Q: What does detailed balance with unit sticking on optB88-vdW//rev-vdW-DF2 give for AlClI2 on Al-terminated Al3Ta(110) (remark: the same calculation in rev-vdW-DF2 missed its lab check on binding energies)?
A: The log10 k_des(200 °C) in s⁻¹ is -8.6, the log10 k_des(300 °C) in s⁻¹ is -4.1 and the log10 k_des(400 °C) in s⁻¹ is -0.9.

Task: estimate the detailed balance with unit sticking on rev-vdW-DF2 result for SiI3CH2CHCH2 adsorption on Si-terminated MnP-type RhSi(011), axes ordered b < a < c (remark: this method missed its lab check on binding energies).
Answer: log10 k_des(200 °C) in s⁻¹ 4.7, log10 k_des(300 °C) in s⁻¹ 7.4 and log10 k_des(400 °C) in s⁻¹ 9.2

Q: What does detailed balance with unit sticking on r2SCAN+rVV10//rev-vdW-DF2 give for C2H4 adsorbed on Al-terminated Al3Ti(110) (remark: the same calculation in rev-vdW-DF2 missed its lab check on binding energies)?
A: The log10 k_des(200 °C) in s⁻¹ is 11.6, the log10 k_des(300 °C) in s⁻¹ is 12.5 and the log10 k_des(400 °C) in s⁻¹ is 13.1.

Task: estimate the detailed balance with unit sticking on r2SCAN+rVV10//rev-vdW-DF2 result for C2H2 on Ru(10-15) (remark: the same calculation in rev-vdW-DF2 missed its lab check on binding energies).
Answer: log10 k_des(200 °C) in s⁻¹ -22.1, log10 k_des(300 °C) in s⁻¹ -15.3 and log10 k_des(400 °C) in s⁻¹ -10.6

Q: What does detailed balance with unit sticking on rev-vdW-DF2 give for SiH4 on Si-terminated hexagonal MoSi2(10-11) (remark: this method missed its lab check on binding energies)?
A: The log10 k_des(200 °C) in s⁻¹ is 11.4, the log10 k_des(300 °C) in s⁻¹ is 11.6 and the log10 k_des(400 °C) in s⁻¹ is 11.7.

Q: What does detailed balance with unit sticking on RPBE//rev-vdW-DF2 give for C2H2 on Si-terminated Mo5Si3(110) (remark: the same calculation in rev-vdW-DF2 missed its lab check on binding energies)?
A: The log10 k_des(200 °C) in s⁻¹ is -3.9, the log10 k_des(300 °C) in s⁻¹ is -0.2 and the log10 k_des(400 °C) in s⁻¹ is 2.3.

Task: estimate the detailed balance with unit sticking on RPBE//rev-vdW-DF2 result for Al(N(CH3)2)F2 adsorbed on Al/Rh-terminated RhAl(110) (remark: the same calculation in rev-vdW-DF2 missed its lab check on binding energies).
Answer: log10 k_des(200 °C) in s⁻¹ 5.8, log10 k_des(300 °C) in s⁻¹ 7.9 and log10 k_des(400 °C) in s⁻¹ 9.4

Task: estimate the detailed balance with unit sticking on rev-vdW-DF2 result for cyclic CH(SiCl3)CHCHCHCH adsorbed on Si-terminated CoSi2(111) (remark: this method missed its lab check on binding energies).
Answer: log10 k_des(200 °C) in s⁻¹ 10.4, log10 k_des(300 °C) in s⁻¹ 11.6 and log10 k_des(400 °C) in s⁻¹ 12.5

Q: What does detailed balance with unit sticking on optB88-vdW//rev-vdW-DF2 give for adsorbed AlCp(N(CH3)2)2 on the Al–Sc-terminated (111) surface of Al3Sc (remark: the same calculation in rev-vdW-DF2 missed its lab check on binding energies)?
A: The log10 k_des(200 °C) in s⁻¹ is -2.9, the log10 k_des(300 °C) in s⁻¹ is 1.2 and the log10 k_des(400 °C) in s⁻¹ is 4.0.

Q: What does detailed balance with unit sticking on optB88-vdW//rev-vdW-DF2 give for CF2O on Mo(110) (remark: the same calculation in rev-vdW-DF2 missed its lab check on binding energies; some starts fell apart, so it may be short-lived)?
A: The log10 k_des(200 °C) in s⁻¹ is 1.2, the log10 k_des(300 °C) in s⁻¹ is 3.8 and the log10 k_des(400 °C) in s⁻¹ is 5.7.

Q: What does detailed balance with unit sticking on RPBE//rev-vdW-DF2 give for CH3C(CH2)OH on Rh(211) (remark: the same calculation in rev-vdW-DF2 missed its lab check on binding energies)?
A: The log10 k_des(200 °C) in s⁻¹ is 10.6, the log10 k_des(300 °C) in s⁻¹ is 11.8 and the log10 k_des(400 °C) in s⁻¹ is 12.6.

Task: estimate the detailed balance with unit sticking on r2SCAN+rVV10//rev-vdW-DF2 result for SiI2 adsorbed on Si/Ti-terminated Ti5Si3(0001) (remark: the same calculation in rev-vdW-DF2 missed its lab check on binding energies; run without spin, with rev-vdW-DF2's change with spin added; the program warned about an electronic state; some starts fell apart, so it may be short-lived).
Answer: log10 k_des(200 °C) in s⁻¹ -26.8, log10 k_des(300 °C) in s⁻¹ -19.1 and log10 k_des(400 °C) in s⁻¹ -13.8